Calculated properties

## C in Fd-3m, Ag_C, total spin moment of 3 μB in the 0 charge state and 2 μB in the -1 charge state
HISS results
remark: the spin is unsure; such values missed their lab check
emission linewidth at 0 K for electron capture by the 0 charge state: 0.18 eV
full width at half maximum of the emission band at 0 K for hole capture at charge -1: 0.16 eV

## rutile GeO2 in P42/mnm, N on O's site next to Si on Ge's site, charge 0, spin 1/2, about C2v symmetry, nucleus: Ge with 6 O at 1.88 to 1.93 Å, 4.41 Å from the atom with the most spin
HSE06 results
germanium-73 quadrupole coupling constant (QCC): 17.6 MHz
η: 0.70
Voronoi atomic spin population ρ: -0.001 electrons

## CH3OH* → CH2OH* + H* step on a θ-CuAl2(101) slab with mixed Al/Cu termination
optB88-vdW//rev-vdW-DF2 results
remark: not checked against measurements
energy of reaction with all species adsorbed separately: 0.29 eV

## α-cristobalite SiO2(101) surface with 4.9 single silanol groups per nm², C atom (in CH5GaN; bonded to 3 H and Ga) of the adsorbed product of the step O-GaMe2* + NH3 → O-GaMe(NH2)* + CH4 (earlier: GaMe3 binds at O-H and loses Me as CH4), adsorbate coverage of 0.61 per nm²
r2SCAN ΔSCF on r2SCAN+rVV10 geometries results
remark: not checked against measurements; the product may have lower forms
C 1s core-electron binding energy shift (ΔCEBE) from C attached to 3 H and one Ga in gaseous Me3Ga: 0.41 eV
initial-state part of the C 1s binding-energy shift relative to C bonded to 3 H and Ga in gas-phase GaMe3: 0.98 eV
ΔE_FS for C 1s relative to C bonded to 3 H and Ga in gaseous GaMe3: -0.57 eV

## TaSi2 in P6_222, unsupported (0001) film with a thickness of 2.4 nm, made, 11-atomic-layer-thick film
PBEsol on rescaled r2SCAN geometries results
remark: this method missed its lab check on elements' work functions
work function: 4.26 eV

## clean Mo(110) surface, C atom (in C3H11AlN; bonded to 3 H and N; one of 3 alike) of reacted AlH3(NMe3) (split into C3H11AlN (on Mo) and H (on Mo)), adsorbate coverage of 0.89 per nm²
PBEsol ΔSCF on r2SCAN+rVV10 geometries results
remark: its lab check passed, but had no case like this; other products may be lower; the hole is probably overscreened in this small cell; a charge-transfer final state, so the main line may lie higher
BE(C 1s) relative to the Fermi edge with single-line experimental calibration: 287.37 eV

## c-BN, Va_B-S_N pair, charge -1, spin 1/2, about C3v symmetry, nucleus: S with 3 B at 1.84 Å, part of the defect and with the most spin
HSE06 results
quadrupole coupling constant (QCC) eQV_zz/h for sulfur-33: -7.14 MHz
η: 0.00
Voronoi atomic spin population ρ: 0.325 electrons
s-projected spin magnetization within the atom's PAW sphere: 0.083 electrons
p-projected spin magnetization within the atom's PAW sphere: 0.222 electrons
d-orbital spin population in the atom's PAW sphere: -0.005 electrons

## clean monoclinic HfO2(-111) slab, O atom (in C3H5O2; bonded to C, and to Hf of the surface; one of 2 alike) of reacted EtCOOH (split into C3H5O2 (on Hf) and H (on O)), adsorbate coverage of 0.76 per nm²
r2SCAN on r2SCAN+rVV10 geometries results
remark: other products may be lower
ground-state partial charge on O from Bader analysis: -1.25 e
atoms-in-molecules (AIM) charge on O with the core vacancy present and its charge counted: -0.73 e
Bader electrons gained by the adsorbate upon core-hole creation (overestimates the charge transfer): 0.21
range of initial-state O 1s core-level shifts among like atoms (max − min): 0.20 eV

## gaseous GaMe2(OiPr), name: isopropoxodimethylgallium
G0W0@ωB97X-D3(BJ)//ωB97X-D3(BJ) results
remark: not checked against measurements
negative of the energy of occupied level 2 relative to vacuum, counted from the highest, degenerate levels grouped: 9.8 eV
negative of the energy of occupied level 3 relative to vacuum, counted from the highest, degenerate levels grouped: 10.4 eV
negative of the energy of occupied level 4 relative to vacuum, counted from the highest, degenerate levels grouped: 12.2 eV
negative of the energy of occupied level 5 relative to vacuum, counted from the highest, degenerate levels grouped: 12.5 eV
negative of the energy of occupied level 6 relative to vacuum, counted from the highest, degenerate levels grouped: 12.8 eV
negative of the energy of occupied level 7 relative to vacuum, counted from the highest, degenerate levels grouped: 13.6 eV

## hydroxylated rutile SnO2(110), with 4.7 terminal OH and 4.7 bridging OH per nm², ordered monolayer of the aminosilane C22H49NSi (O-H* + R-SiMe2(NMe2) → O-SiMe2R* + HNMe2, R = octadecyl)
optB88-vdW on rev-vdW-DF2 geometries results
remark: not checked against measurements; sensitive to the slab's thickness; a small difference, which magnifies errors
reaction energy per additional molecule as coverage goes from 2.33 to 3.11 nm⁻² (negative if favourable): -1.4 eV

## GaN in P63mc, Zn on Ga's site at the threading screw (c-type) dislocation, Burgers vector [0001], line along [0001], lowest core structure found, one defect per 10.4 Å of line
r2SCAN results
remark: not checked against measurements
core-site defect level (+1/-1) above bulk E_v: 1.37 eV
(0/-1) transition level above the bulk valence band maximum for the defect in bulk material: 0.17 eV

## alpha-Al2O3 in R-3c, Mo_Al, charge +2, spin 1/2, about C1 symmetry, nucleus: O with 3 Al at 1.89 to 2.07 Å and 1 Mo at 2.02 Å, 2.02 Å from the atom with the most spin
r2SCAN on HSE06 geometries results
remark: in a test radical the isotropic part was over 25% off the all-electron value
¹⁷O isotropic hyperfine coupling constant: -7.58 MHz
¹⁷O dipolar hyperfine coupling T (A∥ = a_iso + 2T): -6.30 MHz